Calculated properties

1. indium(III) fluoride (R-3c): DFT (r2SCAN) CBM effective mass 0.50 m₀
2. ordered Sn0.25Si0.75Se2 (P-4): GLLB-SC CBM effective mass 0.48 m₀
3. AlGaO3 (R3m): DFT (PBEsol) CBM effective mass 0.29 m₀
4. BiSbAs2O10 (P-1), -1% equibiaxial strain in (100): WC CBM effective mass 0.70 m₀
5. ordered ZnTe0.75S0.25 (P-43m), (001)-plane biaxial strain: -2.4%, cell clamped out of plane: DFT (PBEsol) CBM effective mass 0.24 m₀
6. B3AlN2P2 (P3m1): DFT (PBEsol) CBM effective mass 0.47 m₀
7. B-Nb2O5 (C2/c): DFT (PBE) CBM effective mass 1.19 m₀; vs observed: Nb2O5 (α): electron mass 4 m_e (oxygen-deficient, n-type, Seebeck effect)
8. ordered In0.4Al0.6P (R3m): DFT (PBE) CBM effective mass 0.37 m₀
9. Sn2PbBaO6 (P4/mmm), uniaxial strain ε = -3% along [110]: DFT (r2SCAN) CBM effective mass 0.24 m₀
10. 3C-carborundum (F-43m): WC CBM effective mass 0.28 m₀; vs observed: electron mass 0.32 m_e (3C, conductivity)
11. ordered Ge0.125Si0.875 (R3m), -1.6% equibiaxial strain in (0001): DFT (PBEsol) (remark: doubtful: the gap is so narrow that the bands may be inverted) CBM effective mass 0.27 m₀
12. Sb2Se2Te, free-standing 2D crystal, biaxial strain ε∥ = -0.8%: DFT-LDA CBM effective mass 0.11 m₀
13. InKPI (R3m): DFT (PBE) CBM effective mass 0.12 m₀
14. Al3PAsBi (Imm2): DFT (PBEsol) CBM effective mass 0.11 m₀
15. monoclinic hafnium dioxide (P21/c), under 6 GPa pressure: WC CBM effective mass 1.30 m₀
16. SnZrHf2S8 (I-42m): DFT (r2SCAN) CBM effective mass 0.55 m₀
17. In2GaAlN4 (Pm), +2% uniaxial strain along [010]: DFT (PBEsol) CBM effective mass 0.10 m₀
18. dilithium chromate (Cmcm): DFT (r2SCAN) (remark: doubtful) CBM effective mass 2.28 m₀
19. BiMnS2Cl (C2/m), +1% equibiaxial strain in (001): BLYP+U CBM effective mass 0.45 m₀
20. ordered Hf0.25Zr0.75O2 (C2/c): DFT (PBE) CBM effective mass 0.80 m₀
21. InLiPBr (R3m): PBE+D3(BJ) CBM effective mass 0.43 m₀
22. ordered SnS0.25Se0.75 (Pm), uniaxial strain ε = +2% along [001]: DFT (PBE) (remark: doubtful) CBM effective mass 0.22 m₀
23. InScSi2O7 (C2): r2SCAN+rVV10 CBM effective mass 0.53 m₀
24. HfTiS4 (P-4m2): revPBE+U CBM effective mass 0.67 m₀
25. Cd2Mg2SSeTe2 (Pmm2), -0.5% equibiaxial strain in (001): DFT (PBE) CBM effective mass 0.14 m₀
26. NbTaLi2O6 (R3), -2% equibiaxial strain in (0001): DFT (PBE) (remark: doubtful) CBM effective mass 1.48 m₀
27. ordered W0.25Mo0.75S2 (Pmm2): rev-vdW-DF2 (remark: doubtful) CBM effective mass 0.72 m₀
28. Pb2ZrTiO6 (Pmm2): DFT (PBEsol) (remark: doubtful) CBM effective mass 0.99 m₀
29. GaInSc2O6 (R3), (10-10)-plane biaxial strain: -2.25%, cell clamped out of plane: DFT (PBE) CBM effective mass 0.45 m₀
30. ZnCd2S2Se (P3m1), (0001)-plane biaxial strain: +2.25%, cell clamped out of plane: DFT (PBEsol) CBM effective mass 0.10 m₀
31. CdZn5STe5 (P3m1): DFT (PBE) CBM effective mass 0.12 m₀
32. ZrSSe, free-standing 2D crystal, lattice fixed to that of SnSSe: MS2 CBM effective mass 0.47 m₀